Simulation summary

Calculations on [Co(C<sub>3</sub>H<sub>4</sub>N<sub>2</sub>)(H<sub>2</sub>O)<sub>5</sub>]³⁺(aq) (octahedral, singlet, ligand bound by 1 ring N, protonated at ring N; ligand, in any protonation state: imidazole) with ωB97M-V/SMD//B3LYP-D4 with no outer waters (remark: a species may have a lower form) yield a Co–ligand Wiberg bond order (ring N donor) of 0.51, a min. Co–O(aqua) Wiberg bond order (WBO) of 0.28 and a WBI_max(Co–OH₂) of 0.36.